Computed values

We ran HSE06 on the (112̄0) face of MgYPd₄Sn₂ [R3̄m] (11.5 Å film) (remark: doubtful: it includes the strain energy of another functional's geometry) and found that its specific surface energy is 1.0 J/m2.
We ran LDA on the (010) face of Y₃Sc₂InN₆ [Cmmm] (14.2 Å film) (remark: doubtful: it includes the strain energy of another functional's geometry) and found that its specific surface energy is 1.3 J/m2.
When the (100) face of FeCo₃Ni₂ [C2/m] (10.4 Å film) is calculated with HSE12s (remark: doubtful: it includes the strain energy of another functional's geometry), the specific surface energy is 1.3 J/m2.
We ran HISS on the (110) face of MgSc₂Zn [P4/mmm] (7.0 Å film) (remark: doubtful: it includes the strain energy of another functional's geometry) and found that its specific surface energy is 1.3 J/m2.
When the (111) face of L12 TiAl₃ [Pm3̄m] (6.8 Å film) is calculated with BLYP (remark: doubtful: it includes the strain energy of another functional's geometry), the specific surface energy is 0.5 J/m2.
We ran r²SCAN+SOC on the (010) face of Ba₅ZnIn₂ [Pbam] (21.2 Å film) (remark: doubtful: it includes the strain energy of another functional's geometry) and found that its specific surface energy is 0.3 J/m2.
When the (001) surface of BaSe3 [Cmcm] (8.8 Å film) is calculated with r2SCAN, the specific surface energy is 0.2 J/m2.
We ran r2SCAN on the (112̄0) face of HgSbAs [P3m1] (21.8 Å film) and found that its specific surface energy is 0.2 J/m2.
We ran HISS on the (110) face of SrGeF₆ [Fm3̄m] (14.9 Å film) (remark: doubtful: it includes the strain energy of another functional's geometry) and found that its specific surface energy is 0.6 J/m2.
We ran r²SCAN+SOC on the (112̄0) face of In₅NAs₃Sb [R3m] (6.3 Å film) (remark: doubtful: it includes the strain energy of another functional's geometry) and found that its specific surface energy is 0.4 J/m2.
We ran r²SCAN+D4+SOC on the (112̄0) face of Rb₂K₂BeAs₂ [R3̄m] (8.5 Å film) (remark: doubtful: it includes the strain energy of another functional's geometry) and found that its specific surface energy is 0.4 J/m2.
When the (0001) face of SnTe₂ [P3̄m1] (17.1 Å film) is calculated with HSE06 (remark: doubtful: it includes the strain energy of another functional's geometry), the specific surface energy is 0.0 J/m2.
When the (110) face of Sc₃RhAu₂ [P4/mmm] (9.3 Å film) is calculated with HSE06 (remark: doubtful: it includes the strain energy of another functional's geometry), the specific surface energy is 1.3 J/m2.
We ran r2SCAN on the (101̄0) face of Zr₂Pd₄ZnAl [P3̄m1] (3.7 Å film) and found that its specific surface energy is 2.1 J/m2.
When the (100) surface of arsenopyrite-type RhP2 [P21/c] (5.3 Å film) is calculated with HSE06 (remark: doubtful: it includes the strain energy of another functional's geometry), the specific surface energy is 1.4 J/m2.
When the (110) face of TiSe [Pnma] (7.5 Å film) is calculated with r²SCAN+SOC (remark: doubtful: it includes the strain energy of another functional's geometry), the specific surface energy is 1.2 J/m2.
We ran r²SCAN+D3(BJ) on the (100) face of Rb₂AsOF₅ [I4mm] (8.9 Å film) and found that its specific surface energy is 0.3 J/m2.
We ran r²SCAN+rVV10 on the (110) face of La₄PdAg₃ [P4/mmm] (10.6 Å film) and found that its specific surface energy is 0.9 J/m2.
When the (100) face of Ag₈Sn₃ [C2/m] (9.1 Å film) is calculated with r2SCAN, the specific surface energy is 0.8 J/m2.
When the (110) face of Ti₂Nb₂CN₃ [P4mm] (4.3 Å film) is calculated with HSE06 (remark: doubtful: it includes the strain energy of another functional's geometry), the specific surface energy is 1.4 J/m2.
We ran SCAN+rVV10 on the (001) face of Ta₆RhPt₅ [Immm] (5.9 Å film) (remark: doubtful: it includes the strain energy of another functional's geometry) and found that its specific surface energy is 3.0 J/m2.
We ran r²SCAN+rVV10 on the (110) face of La₂Ti₂O₇ [C2/m] (17.3 Å film) and found that its specific surface energy is 1.0 J/m2.
When the (100) face of Ca₂ScCu₉ [C2/m] (4.1 Å film) is calculated with MACE-MPA-0 (machine-learned potential), the specific surface energy is 0.9 J/m2.
We ran LDA on the (110) face of ScHf₄Rh₅ [P4/mmm] (9.2 Å film) (remark: doubtful: it includes the strain energy of another functional's geometry) and found that its specific surface energy is 2.0 J/m2.
When the (001) face of TiTaB₃ [Cmcm] (9.2 Å film) is calculated with r2SCAN, the specific surface energy is 3.8 J/m2.
We ran HSE06 on the (101) face of Sc₃Zn₂In [P4/mmm] (9.5 Å film) (remark: doubtful: it includes the strain energy of another functional's geometry) and found that its specific surface energy is 1.4 J/m2.
We ran PBEsol on the (010) face of IrPTe [Pca2₁] (12.1 Å film) and found that its specific surface energy is 1.0 J/m2.
We ran PBEsol on the (110) surface of Ti2InAl [P4/mmm] (4.1 Å film) and found that its specific surface energy is 1.7 J/m2.
We ran HSE12s on the (110) face of MgAgP [F4̄3m] (6.4 Å film) (remark: doubtful: it includes the strain energy of another functional's geometry) and found that its specific surface energy is 0.8 J/m2.
We ran r2SCAN on the (112̄0) face of Hf₄AlC₂Te [P6̄m2] (5.0 Å film) and found that its specific surface energy is 1.9 J/m2.
We ran r2SCAN on the (110) face of IrNi₃CuAl₅ [P4mm] (6.2 Å film) and found that its specific surface energy is 1.7 J/m2.
When the (100) face of Ga₂BAs₂Sb [Imm2] (5.8 Å film) is calculated with LDA (remark: doubtful: it includes the strain energy of another functional's geometry), the specific surface energy is 0.9 J/m2.